DFT results

cubic ordered Hf0.5Ti0.5W2 (F-43m) was studied in a search for other structures (r2SCAN, from learned potentials' guesses), where its relative energy of the lowest competing CSP structure (this crystal = 0) equals 0.0 meV/atom.